triclinic SnSiGeO$_{6}$ (space group P1)
functional: DFT-PBEsol
ΔH$_{mix}$ relative to SnSi$_{2}$O$_{6}$ (C2) and SnGe$_{2}$O$_{6}$ (C2): 4.500 meV atom⁻¹